According to r2SCAN meta-GGA, interstitial O₂ in amorphous In-Zn-O (In:Zn = 1:1) (void-adjacent site, where it sits as a triplet O₂ molecule at charge 0, O–In bond 2.58 Å, O–Zn bond 2.19 Å) (remark: a learned potential made the glass; not checked against measurements, and a related check on crystals missed; one site in one model; includes a lasting rearrangement of the glass; in a larger cell the conduction band may take its electrons) has an E_c − ε(2-/-) of -0.16 eV. According to HSE06 ΔSCF on r2SCAN geometries, the O atom (of those within 4 Å) whose 1s level changes most at an O vacancy holding one H (charge +1) in a-InGaZnO (In:Ga:Zn = 3:1:2) (remark: not checked against measurements; a learned potential made the glass; some sites aren't minima in HSE06; some sites include a lasting rearrangement of the glass) has a site-to-site variation (1σ) in the O 1s core-level shift across 21 sites of 0.42 eV. According to r2SCAN+rVV10, the reaction Si-Si + NH3 → Si-NH2 + H-Si of one molecule with one Si-Si bond in amorphous SiOₓ with x = 1.75 (modelled as Si40O70) (at one 2.32 Å bond picked as typical, with the attacked Si bonded to 3 O and 1 Si, and the leaving Si to 2 O and 2 Si at angles of 106°, 106° and 117° to the bond, with the molecule beside it, before it reacts) (remark: the glass is a bond-switching model; other bonds change too) has an internuclear distance r(Si–Si), attacked atom to leaving atom of 2.33 Å, an interatomic distance from the attacked Si center to the N of the reacting molecule of 4.06 Å, a distance of the transferred hydrogen atom from the molecule's nitrogen atom of 1.03 Å and a r(leaving Si···transferred H) of 3.82 Å. At the r2SCAN with semicore states level, a Zn atom (bonded to 4 O at 1.92 to 2.03 Å) in amorphous Ga-Zn oxide (Ga:Zn = 1:5) (defect-free, quenched sample 6) (remark: such values missed their lab check; a learned potential made the glass) shows a zinc-67 quadrupolar coupling C_Q of 11.9 MHz. At the B2GP-PLYP-D3(BJ)//ωB97X-D3(BJ) level, gaseous Hf(NHtBu)(OMe)3 (name: (tert-butylamido)trimethoxohafnium) (remark: not checked against measurements) shows a VIE of 8.01 eV and an adiabatic ionization energy of 7.44 eV. At the rev-vdW-DF2 level, the band of the symmetric N-C stretch of CH3 bonded to N (one mode per cell) at the reacting site after the step SiMe3(NMe2) → SiMe3* + NMe2* on pristine β-Ga₂O₃(010) (cell covering 1.4 square nanometres) (remark: the product may have lower forms) shows a mean length of the bonds involved in the stretch of 1.494 Å. At the binary-encounter-Bethe (BEB) theory on G0W0 levels//ωB97X-D3(BJ) level, gaseous SnCl2(NEt2) (name: dichloro(diethylamido)tin) (remark: not checked against measurements) shows a total ionization cross section at an incident electron energy of 10 eV of 0.279 Å², a total ionization cross section at an incident electron energy of 12 eV of 1.48 Å², a total ionization cross section at an incident electron energy of 15 eV of 4.64 Å², a total ionization cross section at an incident electron energy of 20 eV of 10.5 Å², a total ionization cross section at an incident electron energy of 30 eV of 18.6 Å² and a total ionization cross section at an incident electron energy of 50 eV of 24.6 Å². At the r2SCAN+rVV10 on rescaled r2SCAN geometries level, interstitial Cl in Ti2N (P42/mnm) (Cl takes a site of N and pushes that atom out, under 1 bar each of HCl and H2, if no compound forms) (remark: not checked against measurements; the lowest interstitial has a host atom off its site, which may take a high barrier to reach; in the undisturbed crystal it would dissolve less, bind to vacancies more strongly and perhaps move faster) shows a log10 of the chlorine solubility (atoms per host atom) at 100 °C of -36.9, a log10 of the chlorine solubility (atoms per host atom) at 400 °C of -22.7 and a log10 of the chlorine solubility (atoms per host atom) at 800 °C of -16.0. At the DD-PBE0 on HSE06 geometries level, a nearest-neighbor P_C–Ti_Si pair in 4H-SiC (P6₃mc, #186) (4H polytype, charge 0, spin 1/2, on the quasi-cubic site of C and the quasi-cubic site of Si, about Cs symmetry, nucleus: Si with 4 C at 1.83 to 1.90 Å, 3.23 Å from the atom with the most spin, mean of 2 alike) (remark: not fully relaxed) shows a spin density integrated over the atom's Voronoi cell of 0.007 electrons. At the DD-r2SCAN level, a V_Te center in CdTe (total magnetic moment 1 μB for q = +1 and 0 μB for q = 0) (remark: one charge is never the lowest (negative U)) shows an ε(0/+) − E_v of 0.72 eV and a donor ionization energy (0/+) of 1.08 eV. According to r2SCAN meta-GGA, a Ga atom (bonded to 4 O; 2.57 Å from the defect) at interstitial H (charge -1; as a hydroxyl; nearest metals Ga at 2.6 Å, Ga at 2.6 Å, In at 2.6 Å, Ga at 2.6 Å and In at 2.7 Å) in amorphous In-Ga-Zn oxide (In:Ga:Zn = 3:2:1) (remark: not checked against measurements; a learned potential made the glass; it may ionize in a larger cell; metals trap two of the electrons, and in HSE06 such forms are almost never as stable as charge +1; without the cell's charged background, about 0.2 eV higher per unit of positive charge; with the core hole its sign may differ) has an initial-state Ga 1s binding energy relative to the average for gallium in the defect-free film of 0.08 eV and an initial-state Ga 1s core-level binding energy shift relative to the same atom in the defect-free structure of 0.32 eV. According to r2SCAN+rVV10//rev-vdW-DF2, the reaction Ti(CH3)2Cp2* → Ti(CH3)2(Cp)* + (Cp)* on Si-terminated C54-TiSi2(111) precovered with 3.9 N(CH3)2 per nm² (1.82 nm² of surface per periodic cell) (remark: the same calculation in rev-vdW-DF2 missed its lab check on clean surfaces' barriers; the search may have missed a lower arrangement of the layer; a lower path may have been missed; only an estimate, as no saddle converged) has a barrier height from the adsorbed reactant to the transition state of 3.00 eV and an E_a,app (from the gas-phase reactant) of 2.39 eV. At the r2SCAN meta-GGA level, Au on C's site in Ta2C (P-3m1) (remark: not checked against measurements) shows an Au impurity formation energy, referenced to bulk Au and diamond of 8.43 eV. At the harmonic transition-state theory on r2SCAN+rVV10//rev-vdW-DF2 level, the reaction Rh(C2H4)2(acac)* → Rh(C2H4)(acac)* + C2H4* on Rh(111) precovered with 7.6 CO per nm² (1.57 nm² cell, acac: acetylacetonate) (remark: the same calculation in rev-vdW-DF2 missed its lab check on clean surfaces' barriers; the barrier may be far too high, as the path may not begin at the reactant's lowest pose; a lower path may have been missed; no saddle was found on the path; the slab's lower magnetic state isn't used; may be too fast, as any rise to the separated fragments isn't counted) shows a log10(k_f/s⁻¹) at 200 °C of 6.3, a log10(k_f/s⁻¹) at 300 °C of 8.1 and a log10(k_f/s⁻¹) at 400 °C of 9.3. At the r2SCAN+rVV10 level, the band of the antisymmetric O-C stretch of CH bonded to two O (mixed with the bend of CH bonded to two O; one mode per cell) at the reacting site after the step O-Ru(C5H5)* + HCOOH → O-Ru(O2CH)* + CpH (earlier: RuCp2 binds at O-H and loses Cp as CpH) on Q³ α-cristobalite SiO₂(101) surface (4.9 SiOH nm⁻²) (cell covering 1.6 square nanometres) (remark: not checked against measurements; the product may have lower forms) shows an IR intensity per cell from the dynamic dipole normal to the surface of 1.5 km/mol. At the harmonic transition-state theory on RPBE//rev-vdW-DF2 level, the reaction cyclo[CCHCHCHCHCH]* → cyclo[CCCHCHCHCH]* + H* on Ru/Si-terminated CsCl-type RuSi(110) precovered with 12.3 Si per nm² (0.97 nm² of surface per periodic cell) (remark: the surface itself rearranges; the barrier may be too high, as the path starts above the reactants' lowest state) shows a log10(k_f/s⁻¹) at 200 °C of 4.3, a log10(k_f/s⁻¹) at 300 °C of 5.7 and a log10(k_f/s⁻¹) at 400 °C of 6.7.